Compound; Space group; Case; Method; Remark; top zone-centre optical mode [cm-1]
B2NP; R3m; -; r²SCAN; without LO-TO splitting; 1090
sodium indium gallium sulfide Na2InGaS4; I-4; at the lattice parameters of Na2InGaSe4; GGA-PBEsol; without LO-TO splitting; 313
defect chalcopyrite CdAl2Se4; I-4; -; PET-OMat-S (machine-learned potential); without LO-TO splitting; 356
Pb5Se4Te; R-3m; biaxially strained by +2% in the (0001) plane; GFN1-xTB (tight binding); without LO-TO splitting; 186
Ti2Bi5Se12; C2/m; -; GGA-PBEsol; without LO-TO splitting; 265
2-manganese tetraphosphide; -; biaxially strained by +2% in the (010) plane; HSE; without LO-TO splitting; 522
CuYOTe; P4/nmm; -; GGA-PBEsol; without LO-TO splitting; 489
Rb4OBrI; I4mm; -; GGA-PBEsol; without LO-TO splitting; 248
Li5Ag3; Cmmm; -; GGA-PBEsol; without LO-TO splitting; 413
Bi2S2Te; C2/m; -; PET-OMat-S+D3(BJ) (machine-learned potential); without LO-TO splitting; 221
BaIrCl6; R-3m; -; r²SCAN; without LO-TO splitting; 364
cesium strontium fluoride Cs2SrF4; I4/mmm; -; r²SCAN+D4; without LO-TO splitting; 377
Ga5In3N6As2; P3m1; -; r²SCAN; without LO-TO splitting; 760
chalcopyrite SnMgP2; -; -; r²SCAN; without LO-TO splitting; 366
CuHg2AlS4; I-4; -; GGA-PBEsol; without LO-TO splitting; 427
B7NP6; I-4m2; -; r²SCAN; without LO-TO splitting; 877